Computed values

formula, case, method, remark, result
clean Ir(111), "band of the antisymmetric Si-C stretch of CH3 bonded to Si (mixed with the rock of CH3 bonded to Si; one mode per cell) at the reacting site after the step SiMe3* → SiMe2* + Me* (earlier: SiMe3(NMe2) dissociates at its bond to NMe2), 1.0 nm² cell", DFT (PBEsol), the product may have lower forms, mean length of the stretching bonds 1.888 Å
clean W(110), "band of the symmetric W-F stretch of F bonded to two W (mixed with the W-F stretch of F bonded to Mo and W; one mode per cell) at the reacting site after the step MoF6 → MoF5* + F*, 1.1 nm² cell", r2SCAN+rVV10, the product may have lower forms, mean length of the stretching bonds 2.109 Å; Cartesian force constant between the bond's two atoms (along the bond) 7.1 eV/Å²; share of the named motion in the band 72 %
bare Mo(110), "band of the symmetric C-H stretch of CH3 bonded to Si (one mode per cell) at the reacting site before the step Cl* + SiMe3* → SiMe3Cl (earlier: SiMe3Cl dissociates at its bond to Cl), 1.1 nm² cell", r2SCAN+rVV10, -, mean length of the stretching bonds 1.095 Å; Cartesian force constant between the bond's two atoms (along the bond) 29.8 eV/Å²
α-cristobalite SiO2(101) with 4.9 single silanols per nm², "band of the O-H stretch of weakly hydrogen-bonded OH bonded to Si (the lower in wavenumber of 2 such; 3 modes per cell) at the reacting site before the step O-SiMe3* + Al2Me6 → O-Al2Me5* + SiMe4 (earlier: SiMe3(NMe2) binds at O-H and loses NMe2 as HNMe2), 1.6 nm² cell", DFT (PBEsol), -, mean length of the stretching bonds 0.984 Å
amorphous InGaZnO4 surface with 6.9 OH groups per nm², "band of the O-H stretch of hydrogen-bonded OH bonded to Ga and In (one mode per cell) at the reacting site before the step O-SiH3* + H2O → O-SiH2(OH)* + H2 (earlier: SiH3(NiPr2) binds at O-H and loses NiPr2 as HNiPr2), 1.2 nm² cell", r2SCAN+rVV10, "one small patch, and a learned potential made the glass", mean length of the stretching bonds 0.983 Å; Cartesian force constant between the bond's two atoms (along the bond) 40.2 eV/Å²; hydrogen-bond length from H to O 1.82 Å
(001) facet of monoclinic ZrO2 hydroxylated to 7.5 bridging OH sites per nm², "band of the O-H stretch of hydrogen-bonded OH bonded to two Zr (the lower in wavenumber of 2 such; one mode per cell) at the reacting site after the step O-H* + SiMe3(NMe2) → O-SiMe3* + HNMe2, 1.1 nm² cell", r2SCAN+rVV10, the product may have lower forms, mean length of the stretching bonds 0.984 Å; Cartesian force constant between the bond's two atoms (along the bond) 39.1 eV/Å²; hydrogen-bond length from H to O 1.86 Å
hydroxylated m-HfO2(-111) with 2.3 terminal and 2.3 bridging OH groups per nm², "band of the Hf-O stretch of O bonded to Hf and Mo (mixed with the Hf-O stretch of OH bonded to three Hf; the lower in wavenumber of 2 such; one mode per cell) at the reacting site after the step O-H* + O-MoO2Cl* → (O)2MoO2* + HCl (earlier: MoO2Cl2 binds at O-H and loses Cl as HCl), 1.3 nm² cell", DFT (PBEsol), "other bonds also changed, which the equation doesn't show; the product may have lower forms", mean length of the stretching bonds 2.115 Å
β-Si3N4(0001) with 6.0 NH2 and 6.0 NH per nm², "band of the symmetric N-H stretch of NH2 bonded to Hf (one mode per cell) at the reacting site before the step N-Hf(NH2)(NEtMe)2* + NH3 → N-Hf(NH2)2(NEtMe)* + HNEtMe (earlier: Hf(NEtMe)4 binds at N-H and loses NEtMe as HNEtMe, then NH3 replaces the grafted group's NEtMe with NH2, releasing HNEtMe), 1.5 nm² cell", DFT (PBEsol), -, mean length of the stretching bonds 1.023 Å
clean MgO(100) slab, "band of the antisymmetric C-H stretch of CH3 bonded to Si (4 modes per cell) at the reacting site after the step SiMe3(NMe2) → SiMe3* + NMe2*, 1.4 nm² cell", HSE06-D3(BJ), the product may have lower forms, mean length of the stretching bonds 1.093 Å
clean Cu(100), "band of the Mo-Cl stretch of Cl bonded to Mo (one mode per cell) at the reacting site after the step MoO2Cl2 → MoO2Cl* + Cl*, 1.0 nm² cell", rev-vdW-DF2, the product may have lower forms, mean length of the stretching bonds 2.263 Å
adsorbate-free wurtzite ZnO(10-10), "band of the Hf-Cl stretch of Cl bonded to Hf (mixed with the antisymmetric Zn-O stretch of O bonded to Hf and three Zn; one mode per cell) at the reacting site after the step HfCl4 → HfCl3* + Cl*, 1.3 nm² cell", DFT (PBEsol), the product may have lower forms, mean length of the stretching bonds 2.315 Å
"hydrogen-terminated Si0.5Ge0.5(100) (2×1 reconstruction, one hydrogen atom at each end of every dimer)", "band of the N-C stretch of CH2 bonded to C and N (mixed with the C-C stretch of CH3 bonded to C; the lower in wavenumber of 2 such; one mode per cell) at the reacting site after the step Si-H* + Hf(NEtMe)4 → Si-Hf(NEtMe)3* + HNEtMe, 1.2 nm² cell", rev-vdW-DF2, one random arrangement of the alloy; the product may have lower forms, mean length of the stretching bonds 1.462 Å
hydroxyl-terminated α-Al2O3(0001) (15.3 μ-OH/nm²), "band of the Al-O stretch of OH bonded to two Al and Hf (one mode per cell) at the reacting site before the step O-HfCl3* + H2O → O-HfCl2(OH)* + HCl (earlier: HfCl4 binds at O-H and loses Cl as HCl), 1.4 nm² cell", r2SCAN+rVV10, -, mean length of the stretching bonds 1.861 Å; Cartesian force constant between the bond's two atoms (along the bond) 7.0 eV/Å²
"(NH2 + H)/GaN(10-10) at full coverage (one NH2 atop each surface Ga, one H atop each surface N)", "band of the free N-H stretch of hydrogen-bonded NH2 bonded to Ga (one mode per cell) at the reacting site after the step N-H* + HfCl4 → N-HfCl3* + HCl, 1.0 nm² cell", r2SCAN+rVV10, the product may have lower forms, mean length of the stretching bonds 1.015 Å; Cartesian force constant between the bond's two atoms (along the bond) 40.7 eV/Å²
clean AlN(10-10) slab, "band of the antisymmetric C-H stretch of CH3 bonded to N (mixed with the C-H stretch of CH3 bonded to N; the 3rd highest in wavenumber of 3 such; 2 modes per cell) at the reacting site after the step Hf(NMe2)4 → Hf(NMe2)3* + NMe2*, 0.9 nm² cell", rev-vdW-DF2, the product may have lower forms, mean length of the stretching bonds 1.112 Å
pristine hexagonal La2O3(0001), "band of the C-H stretch of CH3 bonded to N (the highest in wavenumber of 3 such; one mode per cell) at the reacting site after the step SiMe3(NMe2) → SiMe3* + NMe2*, 1.2 nm² cell", rev-vdW-DF2, the product may have lower forms, mean length of the stretching bonds 1.109 Å
Ru(0001) with hcp-site O at one-quarter-monolayer coverage in a (2×2) arrangement, "band of the symmetric C-H stretch of CH3 bonded to Pt (3 modes per cell) at the reacting site after the step Pt(MeCp)Me3 → C9H15Pt* + H* (Pt(MeCp)Me3 dissociates at a C-H bond of the ring's methyl), 1.0 nm² cell", DFT (PBEsol), the product may have lower forms, mean length of the stretching bonds 1.103 Å
clean Si(001)-(2×1) surface, "band of the symmetric Si-Cl stretch of Cl bonded to Si (mixed with the Ge-Si stretch of Si bonded to three Cl and Ge; one mode per cell) at the reacting site after the step SiHCl3(g) → SiCl3* + H* (at the two atoms of one dimer (bare Ge and bare Ge)), 2.4 nm² cell", DFT (PBEsol), the product may have lower forms, mean length of the stretching bonds 2.057 Å
clean Rh(111), "band of the symmetric C-H stretch of CH3 bonded to Al and Rh (one mode per cell) at the reacting site before the step Cl* + AlMe2* → AlMe2Cl (earlier: AlMe2Cl monomer dissociates at its bond to Cl), 1.0 nm² cell", DFT (PBEsol), -, mean length of the stretching bonds 1.110 Å
"(OH + H)/GaAs(110) at full coverage (one OH atop each surface Ga, one H atop each surface As)", "band of the Mo-O stretch of O bonded to Ga and Mo (mixed with the Ga-O stretch of O bonded to Ga and Mo; one mode per cell) at the reacting site after the step O-H* + MoO2Cl2 → O-MoO2Cl* + HCl, 1.4 nm² cell", r2SCAN+rVV10, the product may have lower forms, mean length of the stretching bonds 1.798 Å; Cartesian force constant between the bond's two atoms (along the bond) 29.9 eV/Å²; share of the named motion in the band 63 %